First-principles data

Within a photodiode's simulation (drift-diffusion, with HSE06's gap and AMSET on r2SCAN's bands), spinel In2CdS4 is found to have a photodiode bandwidth of 11.31 GHz, a bandwidth-efficiency product of 11.31 GHz, a saturation current density of 674.2 A/cm² and a quantum efficiency at 355 nm of 100 %.